DFT results

Y5Ir4In [P4/mmm]; r2SCAN; interband contribution to ε2 at 3 eV 9.8; interband contribution to ε2 at 5 eV 12
FeSb4O12 [P1]; r2SCAN+U; hole effective mass mh* at 22° from the b* axis 5.8 m_e; effective mass of holes at an angle of 15° to [111] 14 m_e; effective mass of holes at an angle of 9° to [10−1] 27 m_e
Mg4Pd3Pt2 [P-3m1]; r2SCAN; optical dielectric constant (real part, 633 nm) -9.4; imaginary relative permittivity (2nk) at 633 nm 14
InWO2 [C2/m]; r2SCAN+U; 5s orbital population per In atom (occupied states) 1.0; band center ε_5s − EF of occupied In states -5.33 eV; 5p orbital population per In atom (occupied states) 1.4; band center ε_5p − EF of occupied In states -3.66 eV; 5d orbital population per W atom (occupied states) 4.0; band center ε_5d − EF of occupied W states -3.23 eV
La2Pd4GaAs3 [P-4m2]; r2SCAN; colour parameter L* 72; CIELAB a* -3; CIELAB b* 3; CIELAB chroma C* 4
Cs3Ga3V4O16 [P-1]; r2SCAN with spin–orbit coupling; hole-band spin splitting 0.00 meV; linear spin-splitting coefficient for holes 0.00 eV Å; SOC-induced conduction-band spin splitting 0.00 meV; coefficient α of the linear-in-k spin splitting in the conduction band 0.00 eV Å
Ti2Ta2Co [I4/mmm]; r2SCAN; volume 16.0 Å^3/atom
Sr3Au2Ge2 [C2/m]; r2SCAN; 11 component of the elastic stiffness tensor in Voigt notation 75.1 GPa; 12 component of the elastic stiffness tensor in Voigt notation 35.6 GPa; 13 component of the elastic stiffness tensor in Voigt notation 32.9 GPa; 22 component of the elastic stiffness tensor in Voigt notation 77.3 GPa; 23 component of the elastic stiffness tensor in Voigt notation 32.9 GPa; 33 component of the elastic stiffness tensor in Voigt notation 74.1 GPa